Task: estimate the LDA result for a thin (100)-oriented layer of CaBGeP (approximately 8 Å thick, indexed in the ordered unit cell, with Si on the outermost Ge sites).
Answer: work function φ 4.0 eV

Task: estimate the PET-OMAD-S (machine-learned potential) result for SnSi₅C₆ (Cm).
Answer: atomic volume 11 Å³ per atom

Q: What does GGA-PBEsol give for a neutral Sn vacancy (V_Sn) in SnSiO₄ (Cmmm) (24-atom supercell)?
A: The mean outward relaxation of the nearest neighbours around the defect is 0.112 Å and the max. displacement of host atoms is 0.361 Å.

Q: What does r²SCAN+SOC give for the (11-20) surface of ScTaC2 (R-3m) (6.3 Å film) (remark: doubtful: it includes the strain energy of another functional's geometry)?
A: The surface energy is 3.2 J m⁻².